Computed values

Formula & Symmetry & Case & Theory & Remark & Result \\
\hline
Nb2TiC3 & P-3m1 & N substituting for C (next to 6 Nb), 16.7% N & DFT-PBE & - & density of states within about 0.4 eV of the Fermi level 0.374 states/eV per atom \\
LaS & Immm & - & DFT-PBEsol & - & density of states within about 0.4 eV of the Fermi level 0.520 states/eV per atom; Drude plasma energy (mean over directions) 5.923 eV; resistivity times mean free path, ρλ (mean over directions) 10.91 10⁻¹⁶ Ω m² \\
alpha-Ta2C & - & neutral vacancy on the Ta sublattice (VTa), 27 atoms per supercell & optB88-vdW & - & density of states within about 0.4 eV of the Fermi level 0.387 states/eV per atom \\
Au1 Pd1 Sn8 & #5 & Bi-for-Sn substitution (BiSn) (site 1 of 2), site fraction 1/24 & DFT-PBEsol & - & density of states within about 0.4 eV of the Fermi level 0.403 states/eV per atom \\
Ti3CN2 & P-3m1 & neutral B interstitial, 24-atom cell & DFT (LDA) & - & density of states within about 0.4 eV of the Fermi level 0.334 states/eV per atom \\
Ge1 Si3 Ti4 & #10 & neutral Ge-on-Si antisite defect (GeSi) (site 3 of 3), 32 atoms per supercell & AM05 & - & density of states within about 0.4 eV of the Fermi level 0.575 states/eV per atom \\
Al4 Co1 La1 & #51 & neutral Al-on-Co antisite defect (AlCo), 24 atoms per supercell & RPBE & - & density of states within about 0.4 eV of the Fermi level 0.443 states/eV per atom \\
C2 Hf1 Ta1 & #123 & - & DFT (r2SCAN) & - & density of states within about 0.4 eV of the Fermi level 0.246 states/eV per atom \\
TaRu3 & Pm-3m & Au substituting for Ru, 1 in 24 & LDA (VWN) & - & density of states within about 0.4 eV of the Fermi level 1.055 states/eV per atom \\
Ag4 Bi1 In7 & #38 & Cd-for-In substitution (CdIn) (site 2 of 5), with 3.57% cadmium & DFT (r2SCAN) & doubtful & density of states within about 0.4 eV of the Fermi level 0.333 states/eV per atom \\
Bi2 Rb1 & #141 & - & DFT-PBEsol & - & density of states within about 0.4 eV of the Fermi level 0.542 states/eV per atom \\
Ca4SiGe7 & R3m & - & DFT-PBEsol & - & density of states within about 0.4 eV of the Fermi level 0.236 states/eV per atom; energy of mixing from CaSi2 and CaGe2 in the R-3m structure 3.919 meV/atom \\
C1 Ge3 Si4 & #160 & neutral vacancy on the Si sublattice (VSi) (site 2 of 4), 32 atoms per supercell & DFT (r2SCAN) & - & density of states within about 0.4 eV of the Fermi level 0.170 states/eV per atom \\
CrB-type NbB & Cmcm & N substituting for B, 1 in 14 & r²SCAN+SOC & - & density of states within about 0.4 eV of the Fermi level 0.267 states/eV per atom \\
Al1 Li2 Pd1 & #216 & - & DFT-PBEsol & - & density of states within about 0.4 eV of the Fermi level 0.386 states/eV per atom \\
N3 Ti2 Zr1 & #164 & - & DFT-PBEsol & - & density of states within about 0.4 eV of the Fermi level 0.387 states/eV per atom \\